Simulation summary

1. Cs3BO3 in P63/m: r²SCAN+rVV10 magnetic moment 0.0 Bohr magnetons per atom
2. EuGa₄ in I4/mmm: GGA-PBE heat of formation -0.4 eV per atom
3. Zr₅MnAl₃ in P6₃/mcm: r2SCAN meta-GGA magnetic moment 0.0 Bohr magnetons per atom
4. SrZn2As2 in P-3m1: r²SCANh heat of formation -0.8 eV per atom
5. indium oxychloride in Pmmn: optB86b-vdW calculated band gap 2.4 eV
6. Cs₇NaSi₈ in Pa-3: HSE06 hybrid DFT calculated band gap 2.1 eV
7. PrAg4Zn in P63mc: r2SCAN meta-GGA (remark: 4f moments left out) magnetic moment 0.0 Bohr magnetons per atom
8. K2SnGeF6 in Pm: evGW0 from PBE minimum direct band gap (evGW0) 6.95 eV